Calculated properties

1. SnSi6C (Cm), (010) surface, 7.3 Å film: DFT (PBEsol) (remark: doubtful: the gap is so narrow that the bands may be crossed or inverted) computed bandgap 0.05 eV